DFT results

Crystal & Space group & System & Theory & Remark & Result \\
\hline
BaSrCuO3 & Imm2 & - & SevenNet-0+D3(BJ) (machine-learned potential) & - & shear modulus (Hill average) 46.17 GPa; Young's modulus (Hill average) 119.1 GPa \\
clinopyroxene MgGeO$_{3}$ & C2/c, No. 15 & under an applied pressure of 4.5 GPa & TPSS & - & hole mass (harmonic mean over directions) 2.012 m_e \\
Zn$_{5}$S$_{3}$SeTe & Imm2, No. 44 & - & LAK & doubtful & hole mass (harmonic mean over directions) 0.511 m_e \\
ZrWC$_{2}$ & P4/mmm, No. 123 & lattice fixed to that of ZrTaC$_{2}$ & DFT (r2SCAN) & - & density of states at the Fermi level 0.367 states/eV per atom; mean Fermi velocity 7.384 10⁵ m/s; shear modulus (Hill average) 178.7 GPa; Young's modulus (Hill average) 433.5 GPa; elastic constant C11 473.6 GPa; elastic constant C12 179.1 GPa \\